C4H6N2S3 in P21/c, #14 / r2SCAN+D4 / calculated direct band gap 3.038 eV
C4H6Cl10Sn4 in P-1, #2 / r2SCAN+D3(BJ) / effective mass of electrons 1.28 mₑ